SnSiO4 (space group Cmmm), neutral Sn-on-Si antisite, under +0.8% of biaxial strain in the (001) plane ({001} on the underlying tetragonal axes), 24-atom cell, from the pure elements; GGA-PBEsol; formation energy: 3.2 eV
HfSnSi2O8 (space group P1); vdW-DF; formation energy: -2.6 eV/atom